crystal	system	method	remark	top-interface CBO shift from the stoichiometric-interface value [eV]
MFM capacitor at 0 V (ferroelectric: tetragonal P4mm PbTiO3 (001), both electrodes: Pt (001))	17 cation planes thick, ending in PbO, fcc Pt strained to fit the film, abrupt single-domain model, with Ca in place of all the outermost cations at its top interface, polarized away from the top interface	PBEsol on r²SCAN+rVV10 geometries	not checked against measurements	0.17
short-circuited thin-film capacitor of (001)-oriented P4mm PbTiO3 contacted by the SrO planes of two SrRuO3(001) electrodes	17 cation planes thick, ending in TiO2, cubic perovskite SrRuO3 strained to fit the film, abrupt single-domain model, with Hf in place of all the outermost cations at its top interface, polarized away from the top interface	PBEsol on r²SCAN+rVV10 geometries	not checked against measurements; sensitive to spin; carriers spilled into the film in r2SCAN+rVV10, so barriers and fields reflect a pinned band edge, not the interface; sensitive to spin in the reference capacitor; carriers spilled into the film in r2SCAN+rVV10, so barriers and fields reflect a pinned band edge, not the interface in the reference capacitor	-0.37
short-circuited Mo(110)/Pca2_1-Hf0.5Zr0.5O2(001)/Mo(110) heterostructure	8 cation planes thick, ordered alloy, bcc Mo strained to fit the film, abrupt single-domain model, polarization counted from cubic fluorite, with 1/2 O removed for each outermost cation at its top interface, polarized toward the top interface	RPBE on r²SCAN+rVV10 geometries	not checked against measurements	-0.40
a shorted capacitor of polar (Pca21) Hf0.5Zr0.5O2 (111) between Ru(0001) electrodes	6 cation planes thick, ordered alloy, hcp Ru strained to fit the film, abrupt single-domain model, polarization counted from cubic fluorite, with 1/2 O removed and 1/2 F added for each outermost cation at its top interface, polarized away from the top interface	RPBE on r²SCAN+rVV10 geometries	not checked against measurements	-0.21